DFT results

zinc-blende gallium monoarsenide, Zr dopant on a Ga site, uncharged, spin magnetic moment 1 μ_B by r²SCAN + T-matrix (remark: not checked against measurements; leaves out scattering by the defect's spin or reorientation) → first (lowest) phonon-scattering resonance frequency, from phase shifts, whether sharp or broad 0.61 THz
Hf0.25Zr0.75O2 + 6.25 at.% Al (cation basis), orthorhombic Pbca, antipolar, with 1.56% of O sites empty to balance the dopant charge, σ = 0, single SQS configuration, Zr23Hf7Al2O63 by PBEsol (remark: not checked against measurements) → smallest pseudocubic lattice constant 5.001 Å, intermediate pseudo-cubic cell parameter 5.059 Å, longest cell edge in the pseudocubic setting 5.212 Å
reaction of the GeO2 model cluster Ge(OH)3-OGe(OH)3 with HF2⁻ and NH4⁺ in water that breaks the Ge–O bond, reactants plus 3 explicit H2O, preformed etchant complex conc. 1 M, associative mechanism by ωB97M-V/C-PCM//B3LYP-D4 (remark: this method missed its lab check; the change with temperature is unreliable) → base-10 logarithm of the per-bond Eyring rate in s⁻¹ at 80 °C and a pre-associated etchant concentration of 1 mol L⁻¹ 8.5
amorphous In-Ga-O with In:Ga = 1:2, O atom (bonded to 1 In and 2 Ga; 2.47 Å from the defect) at an O vacancy (charge +2; the missing O was bonded to 2 In and 2 Ga; nearest metals Ga at 2.3 Å, In at 2.4 Å, Ga at 2.4 Å, In at 2.4 Å and Ga at 3.3 Å) by r²SCAN (remark: not checked against measurements; a learned potential made the glass; without the cell's charged background, about 0.2 eV higher per unit of positive charge; with the core hole its sign may differ) → O 1s binding energy shift without final-state effects, relative to the O average in the defect-free film 0.27 eV, O 1s BE shift (initial state only, same atom, defective minus pristine) 0.32 eV
clean Rh(111) surface, band of the symmetric C-H stretch of CH3 bonded to In (2 modes per cell) at the reacting site after the step InMe3 → InMe2* + Me*, cell area 1.0 nm² by r²SCAN+rVV10 (remark: the product may have lower forms) → average length of the bonds undergoing the stretching vibration 1.092 Å, Cartesian interatomic force constant along the bond 30.7 eV/Å²
amorphous InGaZnO4 slab bearing 6.9 OH per square nanometer of surface, band of the antisymmetric Al-C stretch of CH3 bonded to Al (mixed with the skeletal bend at Al bonded to two C and two O; one mode per cell) at the reacting site after the step O-H* + AlMe3 → O-AlMe2* + CH4, cell area 1.2 nm² by rev-vdW-DF2 (remark: not checked against measurements; one small patch, and a learned potential made the glass; the product may have lower forms) → infrared intensity I_⊥ (per cell, field perpendicular to the surface plane) 1.6 km/mol
cubic indium monoarsenide [F-43m, No. 216], Al interstitial, defects of charge +3 at 1 × 10²⁰ cm⁻³, no scattering by free electrons or holes by PBEsol (partly with r²SCAN force constants) + T-matrix and Boltzmann transport (remark: the same calculation in r2SCAN missed its lab check on dopants that give free carriers; the defect's scattering is probably a little low; the host's gap nearly or wholly closes in this functional) → phonon thermal conductivity at 200 K 16.7 W/(m K), phonon thermal conductivity at 400 K 8.87 W/(m K), phonon thermal conductivity at 600 K 5.97 W/(m K)
gas-phase ligand exchange Ru(CH3)Cp(CO)2 + GeH4 → RuHCp(CO)2 + GeH3CH3 by ωB97M-V//ωB97X-D3(BJ) → Eckart tunneling correction factor for the highest transition state at 100 °C 1, Eckart tunneling correction factor for the highest transition state at 200 °C 1, Eckart tunneling correction factor for the highest transition state at 300 °C 1, Eckart tunneling correction factor for the highest transition state at 400 °C 1
N-on-O substitutional defect near the amorphous SiO2/amorphous InGaZnO4 heterointerface, in the amorphous InGaZnO4, 1.3 Å away from interface 1 by HSE06 (remark: one site in one model; a metastable level; the glass itself may hold the carrier; includes a wider rearrangement of the stack; a lower state of another sort isn't counted; an unsure charge correction; this method missed its lab check) → (+5/+4) charge transition level above the VBM of amorphous InGaZnO4 2.00 eV
aqueous conversion of [Ti(C2H3O2)(H2O)5]²⁺ (pentagonal bipyramidal, doublet, ligand bound by 2 carboxyl O) to [Ti(C2H3O2)(H2O)6]²⁺ (square antiprismatic, doublet, ligand bound by 2 carboxyl O), balanced by liquid water; ligand, in any protonation state: acetate by ωB97M-V/SMD//B3LYP-D4 with no outer waters (remark: not checked against measurements) → standard Gibbs free energy change at 25 °C 23.7 kJ mol⁻¹
W(110), with half a layer of O in threefold hollows (2×1), surface W atom (bonded to O and 10 W, and to C of the adsorbate; 1.1 Å below the adsorbate-free surface's top heavy atom) beside the adsorbed product of the step ZnEt2 → ZnEt* + Et*, coverage 0.88 per nm² by r²SCAN ΔSCF on r²SCAN+rVV10 geometries (remark: its lab check passed, but had no case like this; the product may have lower forms) → W 4f7/2 core-level binding energy (CLBE, Fermi-level reference, aligned to one measured peak) 31.59 eV, W 4f7/2 binding energy shift relative to the substrate peak 0.20 eV, initial-state term of ΔE_B(W 4f7/2) relative to the substrate line 0.29 eV, ΔBE_final(W 4f7/2) vs. substrate peak -0.09 eV
hydroxylated (101) face of α-cristobalite SiO2 with 4.9 OH nm⁻² present as single silanols, band of the O-H stretch of weakly hydrogen-bonded OH bonded to Si (the lower in wavenumber of 2 such; one mode per cell) at the reacting site before the step O-H* + HfCp(NMe2)3 → O-Hf(NMe2)3* + CpH, cell area 1.6 nm² by rev-vdW-DF2 (remark: such values missed their lab check in r2SCAN+rVV10) → harmonic wavenumber 3540 cm-1
monoclinic hafnium(IV) oxide [P21/c, No. 14], defect pair of a Sr dopant on a Hf site and the Cu interstitial, charge +2, spin 1/2, about C1 symmetry, nucleus: Hf with 7 O at 2.01 to 2.33 Å, 2.08 Å from the atom with the most spin by PBEsol on HSE06 geometries (remark: the isotropic part lacks core polarization) → Hf-177 isotropic HFCC -20.1 MHz, ¹⁷⁷Hf anisotropic hyperfine parameter b (A∥ = a + 2b) -0.73 MHz
As replacing In near the interface of HfO2 on In-terminated InAs(001), 6.7 Å into the InAs from interface 2, the lower cation-terminated (001) face of InAs against HfO2, at a site bonded to 4 As, Fermi level at the VBM of InAs, against grey As and tetragonal In by HSE06 (remark: one site in one model; a hybrid's energy for a metal is a doubtful reference; not checked against measurements) → E_f (q = +2) 1.24 eV, E_f (q = +1) 1.55 eV, E_f (q = 0) 2.12 eV
cubic yttrium sesquioxide, defect pair of an Al dopant on an Y site and an O interstitial, charge +1, spin 1/2, on the Y site with 6 O at a mean 2.28 Å, about C1 symmetry, nucleus: O with 4 Y at 2.23 to 2.33 Å, 2.78 Å from the atom with the most spin by r²SCAN on HSE06 geometries (remark: this charge is never the stable one; in a test radical the isotropic part was over 25% off the all-electron value) → isotropic ¹⁷O hyperfine constant A_iso -7.61 MHz, electron–nuclear dipolar coupling constant T for ¹⁷O (A∥ = A_iso + 2T) -8.09 MHz
polar orthorhombic (Pca21) Hf0.25Zr0.75O2 with Sr on 3.12% of the cation sites and compensating vacancies on 1.56% of the O sites, stress-free, one quasi-random Zr24Hf7SrO63 cell, uniform polarization reversal through the tetragonal structure by r²SCAN+rVV10 → volume per cation at the transition state 34.07 Å3, calculated E_g (at the transition state) 4.22 eV
(001)-oriented tetragonal SrTiO3 with a clean SrO-terminated surface, etch step CH2F2(g) → CH2F (on 1 O and 1 Sr) + F (on 2 Sr), with the surface's Ti-O and Sr-O parted (CH2F2 breaking its C-F bond), 1.21 nm² surface cell by RPBE//r²SCAN+rVV10 (remark: not checked against measurements) → ΔE‡ relative to the adsorbed state 1.93 eV, transition state energy with respect to the separated reactants 1.85 eV, activation energy of the reverse reaction 3.90 eV
aqueous conversion of [CuI2(H2O)3] (square pyramidal, doublet) to [CuI2(H2O)2] (square planar, doublet), atom balance closed with H2O(liq) by ωB97M-V/SMD//B3LYP-D4 with no outer waters (remark: not checked against measurements) → standard Gibbs free energy change at 25 °C 2.3 kJ mol⁻¹
amorphous In-Zn-O with In:Zn = 1:2, O atom (neighbours Zn at 1.83 Å (which has 3 O), Zn at 2.07 Å (4 O), Zn at 2.08 Å (4 O), Zn at 2.09 Å (4 O); 2.38 Å from the defect) at an O vacancy (charge +2; the missing O was bonded to 1 In and 3 Zn; nearest metals Zn at 2.1 Å, Zn at 2.3 Å, In at 2.6 Å, Zn at 2.9 Å and Zn at 2.9 Å) by LAK ΔSCF on r²SCAN geometries (remark: not checked against measurements; a learned potential made the glass; without the cell's charged background, about 0.2 eV higher per unit of positive charge) → O 1s binding energy relative to the average for oxygen in the defect-free film 0.56 eV
lead zirconate titanate 50/50 (Pb2ZrTiO6) [R3m, No. 160], P dopant on an O site, Wyckoff site 9b, coordinated by 1 Zr, 1 Ti and 1 Pb at an average distance of 2.19 Å by r²SCAN with HSE06 band edges (remark: this method missed its lab check) → q_max (stable charge states) 7 e
3C-carborundum [F-43m, No. 216], Y dopant on a Si site, q = +1, S = 2/2, without phonon–carrier scattering, n_def = 1×10²⁰ cm⁻³ by PBEsol (partly with r²SCAN force constants) + T-matrix and Boltzmann transport (remark: the same calculation in r2SCAN missed its lab check on dopants that give free carriers; the defect's scattering is probably a little low; leaves out scattering by the defect's spin or reorientation; from a small supercell, whose images affect the defect strongly) → average phonon-defect relaxation rate 1/τ at 2 THz, force-constant change only 1.6 ns⁻¹, average phonon-defect relaxation rate 1/τ at 3 THz, force-constant change only 16 ns⁻¹, average phonon-defect relaxation rate 1/τ at 4 THz, force-constant change only 260 ns⁻¹, average phonon-defect relaxation rate 1/τ at 6 THz, force-constant change only 230 ns⁻¹, average phonon-defect relaxation rate 1/τ at 8 THz, force-constant change only 140 ns⁻¹, average phonon-defect relaxation rate 1/τ at 12 THz, force-constant change only 69 ns⁻¹
clean Ge(111)-2×2 with adatoms, reaction Ga(C2H5)3(g) → Ga(C2H5)2* + C2H5* (dissociative adsorption; Ga(C2H5)2 goes to the Ge rest atom and C2H5 to the Ge adatom) at an adatom and the nearest rest atom (bare Ge and bare Ge), 1.66 nm² cell by rev-vdW-DF2//r²SCAN+rVV10 (remark: r2SCAN+rVV10 missed its lab check on barriers) → transition-state energy relative to the adsorbed state 0.45 eV, E_TS relative to separated reactants -0.58 eV, activation energy of the reverse reaction 0.80 eV, overall barrier height, largest energy difference between any state and a later, higher one 0.45 eV
Mg adatom on Pt(111) by transition-state theory on r²SCAN+rVV10 (remark: this method missed its lab check on barriers; the program warned about an electronic state; only a scale, as the barrier is under 3 kT) → rate constant k_hop(400 °C) per path, easiest direction 2.9e+11 s⁻¹
monoclinic (P21/c) Hf0.5Zr0.5O2 with Ga on 3.12% of the cation sites and P on 3.12% of the cation sites, stress-free, one quasi-random Hf15Zr15GaPO64 cell by PBEsol (remark: not checked against measurements) → mean optical dielectric constant 5.03